Within HSE06 on r2SCAN geometries, Be interstitial at the perfect 60° dislocation in elemental silicon (Si) (space group No. 227) (Burgers vector 1/2⟨110⟩, line along ⟨110⟩, glide plane (111), core structure: glide set, with a 5/7 ring and its core atoms paired along the line, one defect per 15.4 Å of line) (remark: the same calculation in r2SCAN missed its lab check) is found to have a binding energy to the dislocation (positive if they attract, Fermi level at mid-gap, charge 0 at the core and +1 in the bulk) of 1.39 eV and a binding energy to the dislocation (positive if they attract, charge 0) of 1.70 eV.
Within dielectric-dependent r2SCAN hybrid on r2SCAN geometries, Ga-site Ge impurity at the Lomer edge dislocation with As core in gallium(III) arsenide (GaAs) (space group No. 216) (Burgers vector 1/2⟨110⟩, line along ⟨110⟩, glide plane (001), core structure: 5/7 ring, one defect per 16.0 Å of line) (remark: the same calculation in r2SCAN missed its lab check in Si; includes the potential of a charged line, which depends on the cell; the crystal between the cell's cores is strongly sheared) is found to have a binding energy to the dislocation (positive if they attract, charge +1) of 0.03 eV.
Si_Al substitutional defect at a 30° Shockley partial with Al core in aluminium arsenide (AlAs) (space group No. 216) (Burgers vector 1/6⟨112⟩, line along ⟨110⟩, glide plane (111), core structure: glide set, with its core atoms paired along the line, one defect per 16.1 Å of line) was studied in HSE06 on r2SCAN geometries (remark: the same calculation in r2SCAN missed its lab check in Si; includes the potential of a charged line, which depends on the cell), where its binding energy to the dislocation (positive if they attract, Fermi level 0.86 eV above the valence band) equals 1.07 eV and its binding energy to the dislocation (positive if they attract, Fermi level 1.83 eV above the valence band) equals 1.07 eV.
Within r2SCAN meta-GGA, Se substituting for Ge at the 30° Shockley partial in germanium (Ge) (space group No. 227) (Burgers vector 1/6⟨112⟩, line along ⟨110⟩, glide plane (111), core structure: glide set, with its core atoms paired along the line, one defect per 16.1 Å of line) (remark: this method missed its lab check in Si) is found to have a binding energy to the dislocation (positive if they attract, Fermi level 0.09 eV above the valence band) of 0.82 eV and a binding energy to the dislocation (positive if they attract, Fermi level 0.23 eV above the valence band) of 0.97 eV.
Within r2SCAN meta-GGA, Si-site Fe at the Si-core 90° partial (Shockley type, basal plane) in carborundum (SiC) (space group No. 186) (4H polytype, Burgers vector 1/3⟨1-100⟩, line along ⟨11-20⟩, glide plane (0001), core structure: glide set, with the double-period reconstruction, one defect per 12.3 Å of line) (remark: this method missed its lab check in Si) is found to have a binding energy to the dislocation (positive if they attract, Fermi level 0.48 eV above the valence band) of 2.09 eV and a binding energy to the dislocation (positive if they attract, Fermi level 2.4 eV above the valence band) of 1.11 eV.
Within r2SCAN meta-GGA, C interstitial at the (a+c)-type threading dislocation of mixed character in aluminium nitride (AlN) (space group No. 186) (1/3⟨11-23⟩ dislocation on (1-100), line parallel to [0001], energetically preferred core among those found, defect–defect distance along the line 10.0 Å) (remark: this method missed its lab check in Si; may not be converged with the cell's size) is found to have a binding energy to the dislocation (positive if they attract, charge 0) of 4.69 eV, a binding energy to the dislocation (positive if they attract, charge +2) of 5.41 eV, a binding energy to the dislocation (positive if they attract, charge +1) of 4.66 eV, a binding energy to the dislocation (positive if they attract, charge -1) of 5.45 eV and a binding energy to the dislocation (positive if they attract, charge -2) of 6.11 eV.
Within dielectric-dependent r2SCAN hybrid on r2SCAN geometries, interstitial Na at the Cd core of the Frank partial of interstitial type in cadmium(II) telluride (CdTe) (space group No. 216) (1/3⟨111⟩ partial dislocation, line along ⟨110⟩, fault in the (111) plane, core configuration of lowest energy found, periodic images of the defect 18.5 Å apart along the line) (remark: the same calculation in r2SCAN missed its lab check in Si; the core shifts or is rebuilt, so it depends on the defects' spacing; includes the potential of a charged line, which depends on the cell) is found to have a binding energy to the dislocation (positive if they attract, charge +1) of 0.51 eV.
Within HSE06 on r2SCAN geometries, Ni on In's site at the P core of the perfect 60° dislocation in indium(III) phosphide (InP) (space group No. 216) (Burgers vector 1/2⟨110⟩, line along ⟨110⟩, glide plane (111), core structure: glide set, with a 5/7 ring and a single period, one defect per 16.7 Å of line) (remark: the same calculation in r2SCAN missed its lab check in Si) is found to have a binding energy to the dislocation (positive if they attract, charge 0) of 0.87 eV.
Ta-site Ga at an edge dislocation with b ∥ ⟨100⟩ in tantalum metal (Ta) (space group No. 229) (⟨100⟩(011) slip system, dislocation line along ⟨011⟩, one defect every 9.3 Å along the dislocation) was studied in DFT (PBEsol) (remark: the same calculation in r2SCAN missed its lab check), where its binding energy to the dislocation (positive if they attract) equals 1.50 eV.
Within r2SCAN meta-GGA, B substituting for Ga at an a-type threading edge dislocation (TED) in gallium(III) nitride (GaN) (space group No. 186) (Burgers vector 1/3⟨11-20⟩, line along [0001], glide plane (1-100), core structure: 5/7 ring, one defect per 10.4 Å of line) (remark: this method missed its lab check in Si) is found to have a binding energy to the dislocation (positive if they attract, charge 0) of 2.74 eV.
Substitutional As on the O site at a perfect basal ⟨a⟩ screw dislocation in zinc(II) oxide (ZnO) (space group No. 186) (Burgers vector 1/3⟨11-20⟩, line along ⟨11-20⟩, core structure: shuffle set, in the middle of a six-membered ring, one defect per 12.9 Å of line) was studied in r2SCAN meta-GGA (remark: this method missed its lab check in Si; the core shifts or is rebuilt, so it depends on the defects' spacing), where its binding energy to the dislocation (positive if they attract, Fermi level 0.01 eV above the valence band) equals 2.90 eV and its binding energy to the dislocation (positive if they attract, Fermi level 1.19 eV above the valence band) equals 1.14 eV.
Ge_As substitutional defect at a 30° Shockley partial with B core in boron monoarsenide (BAs) (space group No. 216) (Burgers vector 1/6⟨112⟩, line along ⟨110⟩, glide plane (111), core structure: glide set, with its core atoms paired along the line, one defect per 13.5 Å of line) was studied in r2SCAN meta-GGA (remark: this method missed its lab check in Si; only the best place tried, as it's hardly bound or is repelled; the clean dislocation would itself be charged; includes the potential of a charged line, which depends on the cell), where its binding energy to the dislocation (positive if they attract, charge -1) equals -0.05 eV.